First-principles data

1. Hf₄Zr₄C₄N (C2/m, no. 12): hybrid DFT (HSE06) excess enthalpy over a mechanical mixture of R-3m Hf₈C₄N and R-3m Zr₈C₄N -1.958 meV atom⁻¹